Calculated properties

Cd2STe (I-42d) by mTASK -> reciprocal of the direction-averaged inverse hole effective mass 0.398 mₑ
CaPb2Te3 (P-3m1) by GLLB-SC -> reciprocal of the direction-averaged inverse hole effective mass 0.249 mₑ
CaNbVO6 (Cm), +1.5% shear strain between [010] and [100] by r2SCAN (remark: doubtful) -> reciprocal of the direction-averaged inverse hole effective mass 3.912 mₑ
Mg2Hg5S5Se2 (Cm) by r2SCAN -> reciprocal of the direction-averaged inverse hole effective mass 0.183 mₑ, 50th-percentile optical transition energy 3.675 eV
MgZnGa2Al2O8 (Imm2) by PBEsol (remark: doubtful) -> reciprocal of the direction-averaged inverse hole effective mass 1.971 mₑ
hafnium dioxide (Pmn21), +1.12% shear, axes [100] and [010] by PBEsol (remark: doubtful) -> reciprocal of the direction-averaged inverse hole effective mass 3.310 mₑ
In2Ge2O5 (P-3m1) by r2SCAN -> reciprocal of the direction-averaged inverse hole effective mass 1.212 mₑ, 50th-percentile optical transition energy 4.592 eV
Sc2S2Se (Immm), +3% shear, axes [001] and [100] by SCAN+rVV10 (remark: doubtful) -> reciprocal of the direction-averaged inverse hole effective mass 0.353 mₑ
calcium ferrite-type CaAl2O4, at a pressure of 4 GPa by r2SCAN -> reciprocal of the direction-averaged inverse hole effective mass 1.371 mₑ
CH4N2Se (P21212) by rVV10 (remark: doubtful) -> reciprocal of the direction-averaged inverse hole effective mass 1.205 mₑ
ZnSnAsP (I212121), +2.4% uniaxial strain along [100] by OFR2 -> reciprocal of the direction-averaged inverse hole effective mass 0.091 mₑ
Al5As4Sb (I-4) by r2SCAN -> reciprocal of the direction-averaged inverse hole effective mass 0.257 mₑ